Calculated properties

formula; symmetry; method; remark; result
Ba4LaTa3O12; Im-3m; r2SCAN; -; "interband ε_2 at 0.5 eV 0.76; interband ε_2 at 0.75 eV 0.04; interband ε_2 at 1 eV 0.34; interband ε_2 at 1.25 eV 1.3; interband ε_2 at 1.5 eV 1.6; interband ε_2 at 2 eV 0.39"
rhombohedral Na2ScInBr6; R3, No. 146; r²SCAN+rVV10; -; electron effective mass 3.90 m0
α-PbO; P4/nmm; r²SCAN+rVV10; -; "ab-plane effective electron mass 0.31 m0; electron effective mass along c 0.41 m0"
LaAu2Ge2; I4/mmm; r2SCAN; -; N(E_F) 0.27 per eV per atom
rhombohedral Y4GeS3; R-3m, No. 166; r2SCAN; -; "interband ε_2 at 0.5 eV 14; interband ε_2 at 0.75 eV 28; interband ε_2 at 1 eV 31; interband ε_2 at 1.25 eV 13; interband ε_2 at 1.5 eV 7.5; interband ε_2 at 2 eV 6.4"
orthorhombic Y2Co2Sn; Cmmm, No. 65; r2SCAN; -; "⟨V_Bader⟩(Y) 16.1 Å^3; ⟨V_Bader⟩(Co) 19.1 Å^3; ⟨V_Bader⟩(Sn) 34.0 Å^3"
Li3Ni4O8; C2/m; r²SCAN+U; -; "conduction-band density-of-states effective mass 3.5 m0; effective density of states in the conduction band at room temperature 1.7e+20 cm^-3; spacing of the two lowest conduction bands in the spin channel of the CBM 0.09 eV; energy offset to the CBM of the other spin channel 0.40 eV; hole mass 1.5 m0; hole DOS effective mass 1.8 m0"
tetragonal KBrF; I4/mmm, No. 139; r²SCAN+rVV10; -; effective mass of holes in the a–b plane 1.1 m0
rhombohedral LaNi2Zn; R-3m, No. 166; r2SCAN; -; "reflectivity for light of wavelength 450 nm 51 %; reflectivity for light of wavelength 550 nm 59 %; reflectivity for light of wavelength 633 nm 58 %; reflectivity for light of wavelength 650 nm 58 %"
tetragonal Sc3HfZn2; P4/mmm, No. 123; r2SCAN; -; "shear modulus 49.8 GPa; modulus of elasticity 124 GPa; ν 0.25; crystallographic density D_x 6.11 g/cm3; modulus of hydrostatic compression 81.5 GPa; universal anisotropic index 1.3"
orthorhombic CeRuIn2; Cmcm, No. 63; r2SCAN; -; product of resistivity and electron mean free path along the least favourable axis 45.6 ×10⁻¹⁶ Ω m²
orthorhombic RbCeScSe5; Cmcm, No. 63; r²SCAN+rVV10; -; "energy above the ground-state hull 0.0 meV atom⁻¹; cohesive energy per atom 4.54 eV atom⁻¹; crystallographic density D_x 5.02 g/cm3"
V4Cr3Ni; Pmmm; r2SCAN; -; "N_3d(E_F) of V in states/(eV·V atom) 0.72; N_3d(E_F) of Cr in states/(eV·Cr atom) 0.39; N_3d(E_F) of Ni in states/(eV·Ni atom) 0.36"
LiNbO3-type FeScO3; R3c, No. 161; r²SCAN+U; -; "main component V_zz of the EFG tensor at O 4.39 ×10²¹ V/m²; electric field gradient asymmetry η at the oxygen nucleus 0.27; unsigned quadrupole coupling constant (QCC) of O 2.72 MHz; highest-frequency O NQR line 0.804 MHz"
triclinic LaCuPuS4; P-1, No. 2; r2SCAN; -; "energy above the ground-state hull 33 meV atom⁻¹; cohesive energy per atom 5.01 eV atom⁻¹; crystallographic density D_x 6.39 g/cm3; formation energy per atom including spin-orbit coupling -1.727 eV atom⁻¹"
triclinic CsKNbSeS2; P-1, No. 2; r²SCAN+rVV10; -; electron effective mass 1.80 m0
rhombohedral Zn2Ti3O8; R-3m, No. 166; r2SCAN; -; bulk modulus K 157 GPa
K3USe4; P2/c; r²SCAN+rVV10; -; heat of formation -1.50 eV atom⁻¹
hexagonal Ti4Ga3; P6/mmm, No. 191; r2SCAN; metallic, and in good metals electrons carry most of the heat; "Wiedemann–Franz electronic thermal conductivity at room temperature 43 W/(m·K); Pugh's ratio B/G 1.24; longitudinal speed of sound 6.64 km s⁻¹; sound velocity v_T (shear mode) 4.14 km s⁻¹; average sound velocity 4.56 km s⁻¹; Debye characteristic temperature 544 K; amorphous limit of the lattice thermal conductivity 1.3 W/(m·K)"
triclinic C14H13N5OZn; P-1, No. 2; r²SCAN+rVV10; -; energy separation ΔE to the next valence band 0.04 eV
monoclinic CrTaO4; C2/m, No. 12; r²SCAN+U; -; "Pugh's ratio B/G 2.44; longitudinal speed of sound 6.67 km s⁻¹; sound velocity v_T (shear mode) 3.43 km s⁻¹; average sound velocity 3.85 km s⁻¹; Debye characteristic temperature 493 K; amorphous limit of the lattice thermal conductivity 1.4 W/(m·K)"
cubic Co5RhS8; F-43m, No. 216; r2SCAN; -; bulk modulus K 114 GPa
orthorhombic KNpF4; Cmmm, No. 65; r2SCAN; -; absolute local spin moment on Np including SOC 3.40 μB
orthorhombic Y2Mg3Fe2; Cmmm, No. 65; r2SCAN; -; atomic volume 22.6 A^3/atom
Sr2InGa4Al3; P-4m2; r2SCAN; -; "CIELAB lightness L* 81; a* 2; b* coordinate in CIELAB colour space -4; chroma in the CIE L*a*b* colour space 4"
monoclinic TiCoP; P21/m, No. 11; r2SCAN; -; "minimum cobalt–phosphorus bond distance d_min 2.24 Å; minimum titanium–phosphorus bond distance d_min 2.46 Å"
orthorhombic Mg6Pd5Au; Cmmm, No. 65; r2SCAN; -; "Pd 4d electron count per atom (filled states) 9.7; E_F-referenced center of mass of the occupied Pd 4d partial DOS -3.16 eV; Au 5d electron count per atom (filled states) 9.8; E_F-referenced center of mass of the occupied Au 5d partial DOS -5.34 eV"
tetragonal Na5LuMo4O16; I41/a, No. 88; r2SCAN; -; "main component V_zz of the EFG tensor at Lu -4.58 ×10²¹ V/m²; electric field gradient asymmetry η at the lutetium nucleus 0.00; unsigned quadrupole coupling constant (QCC) of Lu 387 MHz; highest-frequency Lu NQR line 82.9 MHz; main component V_zz of the EFG tensor at Mo -7.50 ×10²¹ V/m²; electric field gradient asymmetry η at the molybdenum nucleus 0.15"
monoclinic ZnUF6; C2/m, No. 12; r²SCAN+U; -; "F 2p electron count per atom (filled states) 5.5; DOS-weighted average of E − E_VBM over occupied F 2p states -4.99 eV"
tetragonal BaCdI4; I41/amd, No. 141; r²SCAN+rVV10; -; "minimum cadmium–iodine bond distance d_min 2.78 Å; minimum barium–iodine bond distance d_min 3.48 Å"
rhombohedral Cs2Ca(SeO3)2; R-3m, No. 166; r2SCAN; -; "minimum selenium–oxygen bond distance d_min 1.70 Å; minimum calcium–oxygen bond distance d_min 2.39 Å; minimum cesium–oxygen bond distance d_min 3.25 Å"
monoclinic Sr3AlGe3; C2/m, No. 12; r2SCAN; -; average interband contribution to Im(ε) in the 800–2500 nm range 16